Calculated properties

With DD-PBE0 on HSE06 geometries, we obtain for a Li$_{\mathrm{Ga}}$-Fe$_{\mathrm{Ga}}$ pair in monoclinic Ga$_{2}$O$_{3}$ (charge +1, spin 3, on the Ga site with 4 O at a mean 1.84 Å and the Ga site with 6 O at a mean 2.00 Å, about C1 symmetry, nucleus: O with 2 Ga at 1.82 to 1.96 Å and 1 Fe at 1.97 Å, 1.97 Å from the atom with the most spin) an isotropic ¹⁷O hyperfine constant A$_{iso}$ of -12.4 MHz, a ¹⁷O anisotropic hfi parameter (A∥ − a)/2 of -2.01 MHz, an e²qQ/h for ¹⁷O of 4.93 MHz and a net spin within the atom's Voronoi cell of 0.139 electrons.
Calculations on a Sc$_{\mathrm{Hf}}$-N$_{\mathrm{O}}$ pair in ordered Hf$_{0.5}$Zr$_{0.5}$O$_{2}$ (Pc, No. 7) (polar orthorhombic phase, Hf and Zr in alternate (001) planes, charge +1, spin 1/2, on the O site with 2 Hf and 1 Zr at a mean 2.11 Å, about C1 symmetry, nucleus: O with 1 N at 1.39 Å, 1 Hf at 2.20 Å, 1 Sc at 2.27 Å and 1 Zr at 2.44 Å, 1.39 Å from the atom with the most spin) with DFT-HSE06 yield a l = 1 component of the spin population in the atom's PAW sphere of 0.093 electrons.
With PBEsol at r2SCAN's lattice, we obtain for S on Si's site in 4H-SiC (P63mc) (4H polytype, charge +2, C3v symmetry, local vibrational mode: the 3rd highest of 3, mostly of atoms other than the defect's S, in a phonon gap) (remark: its lab check passed, but had no case like this) a harmonic frequency of 683 cm^-1.
Calculations on polar Pca2₁ HfO$_{2}$ containing Mg on 6.25% of cation sites together with compensating O-site vacancies on 3.12% of O sites ((111) epitaxial film, biaxial strain of +2%, alloy modelled by one Hf$_{30}$Mg$_{2}$O$_{62}$ SQS, spatially uniform switching by oxygen transit through the metal planes, via Pbcm) with DFT-r2SCAN (remark: not checked against measurements) yield a polarisation switching barrier of 192.4 meV per formula unit, an E$_{reversed}$ − E$_{initial}$ (dopants fixed in place) of 24.6 meV per formula unit and a P$_{sp}$ (half the switching charge along c) of 73.0 μC cm⁻².
Calculations on interstitial O next to a vacancy of Mo in Al5Mo (R-3c) with RPBE (remark: not checked against measurements) yield a relative formation energy of O (most stable site = 0) under extreme Al-rich conditions, at which a native defect forms at no energy cost of 0.05 eV, a relative formation energy of O (most stable site = 0) under extreme Mo-rich conditions, at which a native defect forms at no energy cost of 2.52 eV and a formation energy above that of the most favorable O site, for chemical potentials at the middle of their allowed range of 1.28 eV.
With r2SCAN+rVV10, we obtain for the band of the antisymmetric Al-Cl stretch of Cl bonded to Al (mixed with the Al-O stretch of OH bonded to Al and Si; one mode per cell) at the reacting site after the step O-SiMe3* + AlCl3 → O-AlCl2* + SiMe3Cl (earlier: SiMe3(NMe2) binds at O-H and loses NMe2 as HNMe2) on α-cristobalite SiO2(101) with 4.9 single silanols per nm² (1.6 nm² cell) (remark: not checked against measurements; the product may have lower forms; less sure, as it couples to atoms that were held) a per-cell infrared absorption intensity for light polarized normal to the surface of 2.1 km/mol.
With r2SCAN with semicore states, we obtain for an In atom (bonded to 6 O at 2.12 to 2.36 Å) (the lower in coupling of 2 such) in amorphous In-Ga-O with In:Ga = 2:1 (pristine structure from quench run 3) (remark: such values missed their lab check, which had only other elements; a learned potential made the glass; the sign means little, as η is near 1) a ¹¹⁵In C_Q of -199 MHz.
Calculations on a C atom (in C4F3; bonded to F and C, and to O of the surface; C-F 1.33 Å, C-C 1.46 Å, C-surface O 1.21 Å) of reacted hexafluorobutadiene (split into 3 × F (on La) and C4F3 (on La and O)) on bare hexagonal La$_{2}$O$_{3}$(0001) surface (0.83 nm⁻² coverage) with PBEsol ΔSCF on r2SCAN+rVV10 geometries (remark: its lab check passed, but had no case like this; other products may be lower; a little less sure, as it converged slowly) yield a BE(C 1s) relative to E$_{vac}$ of the surface prior to adsorption (single-line experimental calibration) of 294.03 eV.
Calculations on a Cl atom (in Cl4Ta; bonded to Ta) of reacted TaCl5 (split into Cl4Ta (on Al and N) and Cl (on Al)) on pristine AlN(10$\bar{1}$0) (1.08 nm⁻² coverage) with r2SCAN ΔSCF on r2SCAN+rVV10 geometries (remark: not checked against measurements; other products may be lower) yield a Cl 2p3/2 CLS relative to gas-phase TaCl$_{5}$ (Cl bonded to Ta, averaged over 5 atoms) of -2.53 eV, a ΔBE_i(Cl 2p3/2) vs. gas-phase TaCl$_{5}$ (Cl bonded to Ta), mean over 5 such atoms of -1.37 eV and a core-hole screening (final-state) term of the Cl 2p3/2 shift relative to Cl bonded to Ta in gaseous TaCl$_{5}$, a 5-atom average of -1.16 eV.
With ωB97M-V/C-PCM//B3LYP-D4, we obtain for the H$_{3}$PO$_{4}$-aided aqueous reaction of water with the SiO$_{2}$ model cluster Si(OSiH$_{3}$)$_{2}$Cl-OSiH$_{3}$ that breaks the Si–O bond (3 additional explicit H₂O, etchant at 1 mol L⁻¹, associative reaction path) (remark: this method missed its lab check; the change with temperature is unreliable; a structure keeps a stray imaginary mode) a decadic logarithm of the Eyring–Polanyi rate per bond in s⁻¹ at 80 °C with etchant at 1 mol dm⁻³ of 0.9 and a decadic logarithm of the Eyring–Polanyi rate per bond in s⁻¹ at 160 °C with etchant at 1 mol dm⁻³ of 1.0.
With r2SCAN ΔSCF on HSE06 geometries, we obtain for a Si atom (bonded to 1 F at 1.61 Å, 2 Si at 2.37 to 2.44 Å and 1 Ge at 2.41 Å; bonded to the added F; 0.5 Å into the Si0.5Ge0.5 from the Si0.5Ge0.5/SiO2 interface at the channel's upper face) at a Si dangling bond (backed by two Si and one Ge) with added F (charge 0; 0.2 Å into the amorphous SiO2 from the Si0.5Ge0.5/SiO2 interface at the channel's upper face) in a stack of Si$_{0.5}$Ge$_{0.5}$(001) channel strained to Si with HfO$_{2}$/SiO$_{2}$ as gate dielectric (remark: atoms' shifts narrowly missed their lab check; one small model of the interface; the alloy is an ordered stand-in; the frozen core made Si's shifts 12% too large in test molecules) a XPS binding-energy shift of Si 2p from the same atom's defect-free value of 0.99 eV.
Calculations on the gas-phase ion-pair formation e⁻ + CrO2(OiPr)2 → CrO(OiPr)2⁺ + O⁻ + e⁻ with PBE0-D3(BJ)//ωB97X-D3(BJ) (remark: not checked against measurements; the double hybrid and the other functionals disagree) yield a minimum energy thermochemically required for the reaction at 0 K of 10.86 eV.
With ωB97X-D3(BJ), we obtain for gaseous BCl2OCH2CH3 a net dipole moment of 2.72 D.
Calculations on gaseous GeCl2(SMe2) (name: dichloro(dimethyl sulfide)germanium) with G0W0@ωB97X-D3(BJ)//ωB97X-D3(BJ) yield a vertical ionization energy from occupied level 13 (counted from the HOMO, degenerate levels as one) of 16.8 eV.
With a mean-field microkinetic model on r2SCAN+rVV10//rev-vdW-DF2 (worse than guessing on published processes), we obtain for thermal ALD of NiSi on Ni/Si-terminated NiSi(111) from NiCp2, then SiH3CH3 (doses: 10 Pa for 2 s then 100 Pa for 10 s, with 5 s purges) (remark: this model missed its lab check; the model has no sink for the precursor's carbon, so any that stays limits growth; no growth of NiSi, with solid SiC favoured; that may be false, as this functional puts deposition too far uphill) a net growth per cycle (GPC) of Ni at 400 °C of 0.00 atoms/nm² and a net growth per cycle (GPC) of Si at 400 °C of 0.00 atoms/nm².
With DFT-r2SCAN, we obtain for C substituting for Si at the coincidence interface of Si-terminated CoSi$_{2}$(111) with bcc Ta(110) (replacing one Si atom 0.1 Å from the interface, one solute per 1.22 nm², 5:8 commensurate surface cells, twist angle 24.7°, in-plane strains of 0.5% and -1.5% in Ta) (remark: not checked against measurements; an idealized interface, with no sites tried inside the Ta; the solute relaxes over 1 Å off that site) a bulk-to-segregation-site energy difference for the solute, substitutional in bulk CoSi$_{2}$ as reference (negative = exothermic segregation) of -1.53 eV.
With harmonic transition-state theory on optB88-vdW//rev-vdW-DF2, we obtain for *MoCl$_{4}$ → *MoCl$_{3}$ + *Cl on Mo(321) predosed with aluminum to 5.4 atoms nm⁻² (in-plane cell area 1.11 nm²) (remark: the same calculation in rev-vdW-DF2 missed its lab check on clean surfaces' barriers; it may split as it lands; may be too fast, as any rise to the separated fragments isn't counted) a base-10 logarithm of the forward reaction rate constant in s⁻¹ at 200 °C of 12.2, a base-10 logarithm of the forward reaction rate constant in s⁻¹ at 300 °C of 12.4 and a base-10 logarithm of the forward reaction rate constant in s⁻¹ at 400 °C of 12.5.
With binary-encounter-Bethe (BEB) theory on G0W0 levels//ωB97X-D3(BJ), we obtain for gaseous Te(iPr)2 (name: diisopropyltellurium) (remark: this method missed its lab check) a peak electron-impact TICS of 24.1 Å².
Calculations on a bilayer of GaSe-type Ga2SSe (S-Ga-Ga-Se from the bottom) on SnS2 sliding from AbC AbbA to AbC BccB stacking (stacking written from the bottom layer up, anion sites capitalized, lattice mismatch fully accommodated by strain) with rev-vdW-DF2 (remark: not checked against measurements; sensitive to the choice of valence shells) yield an interlayer binding energy (in AbC AbbA stacking) of 16.37 meV/Å², an interlayer sliding barrier for sliding away from AbC AbbA stacking of 18.55 meV per unit cell, a ΔE$_{slide}$/A out of AbC AbbA stacking of 1.577 meV Å⁻², a sliding barrier out of AbC BccB stacking of 14.29 meV per unit cell and a peak interlayer shear stress (out of AbC AbbA stacking) of 367 MPa.
With LAK on r2SCAN geometries, we obtain for a Zn atom (bonded to 4 O at 1.93 to 2.09 Å) in amorphous InGaZnO_x (In/Ga/Zn molar ratio 3/1/1) (pristine structure from quench run 8) (remark: such values missed their lab check; a learned potential made the glass) a C_Q (e²qQ/h) of ⁶⁷Zn of 30.3 MHz.
Calculations on Sr-doped monoclinic HfO$_{2}$ (P21/c) with 3.12% of cation sites doped, charge-compensating O vacancies on 1.56% of O sites and uncompensated O vacancies on a further 3.12% (σ = 0, single SQS configuration, Hf$_{31}$SrO$_{61}$) with r2SCAN+rVV10 (remark: not checked against measurements) yield a smallest pseudocubic lattice constant of 5.089 Å, a middle pseudocubic lattice parameter of 5.193 Å and a length of the longest pseudocubic cell edge of 5.249 Å.
Calculations on SiHI$_{2}$ adsorbed on Cl-precovered (8.9 nm⁻²) Si-terminated Mo$_{3}$Si(110) (in-plane cell area 1.35 nm²) with rev-vdW-DF2 (remark: the surface itself rearranges) yield a shortest Si_ads–Si_surf distance of 2.42 Å, a longest I-Si bond length in the adsorbate of 2.47 Å and an adsorbate Si–H bond length of 1.49 Å.
Calculations on the band of the bend of OH bonded to two Zn (mixed with the bend of OH bonded to Ga; the higher in wavenumber of 2 such; one mode per cell) at the reacting site before the step O-H* + O-SiH2(NHtBu)* → (O)2SiH2* + tBuNH2 (earlier: SiH2(NHtBu)2 binds at O-H and loses NHtBu as tBuNH2) on amorphous InGaZnO$_{4}$ surface carrying 6.9 × 10¹⁴ OH/cm² (in-plane cell area of 1.2 nm²) with DFT-PBEsol (remark: not checked against measurements; one small patch, and a learned potential made the glass; rough, from few k-points) yield an IR intensity per cell summed over both in-plane directions of 140 km/mol.
Calculations on HBr-covered rutile SnO$_{2}$(110) (3.1 HBr/nm², initially bare) (surface area of 1.29 nm² per cell) with r2SCAN+rVV10 (remark: sensitive to the slab's thickness) yield a mean atoms-in-molecules (AIM) charge by Bader partitioning for added H with O coordination number 1 of 0.62 e and a d_H-O (avg.), added H bound to 1 O of 0.979 Å.